- clean Si(111) (2×2) surface with adatoms and rest atoms, surface area of 1.53 nm² per cell: HSE06//r²SCAN+rVV10 vacuum-referenced VBM of the slab's upper half -5.21 eV, LUMO level of the upper half of the slab relative to vacuum -4.15 eV
- InP(110) surface carrying 2.7 adsorbed chlorine atoms per nm², with no adsorbates beforehand, surface area of 1.47 nm² per cell: HSE06//r²SCAN+rVV10 (remark: a rebuilt layer, which a real surface needn't reach; r2SCAN+rVV10 missed its lab check on level shifts) vacuum-referenced VBM of the slab's upper half -6.52 eV, LUMO level of the upper half of the slab relative to vacuum -4.77 eV
- 4H-SiC(0001) with one H on each top Si atom, after adsorbing 12.2 H per nm², surface area of 0.98 nm² per cell: HSE06//r²SCAN+rVV10 (remark: a rebuilt layer, which a real surface needn't reach; on the hexagonally stacked one of this polytype's two terraces; r2SCAN+rVV10 missed its lab check on level shifts) vacuum-referenced VBM of the slab's upper half -6.24 eV, LUMO level of the upper half of the slab relative to vacuum -2.61 eV
- hydroxylated MgO(111) surface (13.1 bridging OH per nm²) after substitution of 1.1 OH per nm² with Br, surface area of 0.92 nm² per cell: r²SCAN+rVV10 vacuum-referenced VBM of the slab's upper half -5.18 eV, LUMO level of the upper half of the slab relative to vacuum -0.89 eV
- initially bare tetragonal SrTiO3(001), TiO2-ended, after replacing 2.5 O per nm² by S, surface area of 1.21 nm² per cell: HSE06//r²SCAN+rVV10 (remark: a rebuilt layer, which a real surface needn't reach) vacuum-referenced VBM of the slab's upper half -6.60 eV, LUMO level of the upper half of the slab relative to vacuum -3.27 eV
- α-quartz SiO2(0001) with 9.7 F per nm², after replacing 2.1 O per nm² by 2 F each, 1.44 nm² cell: HSE06//r²SCAN+rVV10 vacuum-referenced VBM of the slab's upper half -10.55 eV, LUMO level of the upper half of the slab relative to vacuum -1.88 eV